r²SCAN predicts that an ordered alloy with Ge on 1 of 8 Si sites in Si (Fd-3m) (neutral Si7Ge cell of symmetry P-43m, in tension along [111], other stresses relaxed) has a dilatation at 15% applied strain in tension of 11.8 %, a dilatation at 17.5% applied strain in tension of 13.9 %, a dilatation at 18.8% applied strain in tension of 15.0 %, a dilatation at 20% applied strain in tension of 16.0 %, a dilatation at 21.2% applied strain in tension of 17.3 % and a dilatation at 22.5% applied strain in tension of 18.5 %.